Calculated properties

When Mn3Ir in Pm-3m is calculated with DFT (LDA) (remark: doubtful), the average volume per atom is 11.1 Å^3/atom.

We ran DFT-r2SCAN on BaAs3 in C2/m ((001) biaxial strain, ε = +1.6%) and found that its lowest optical phonon frequency at Γ (imaginary shown as negative) is 47.01 cm^-1.

When RaHfO3 in Pm-3m is calculated with DFT-PBEsol, the Hill shear modulus is 105.5 GPa, the aggregate Young's modulus Y (VRH) is 261.4 GPa, the elastic constant C11 is 324.6 GPa, the elastic constant C12 is 88.11 GPa and the elastic constant C44 is 97.74 GPa.

We ran DFT (LDA) on Mo4STe7 in P3m1 and found that its average volume per atom is 22.7 Å^3/atom.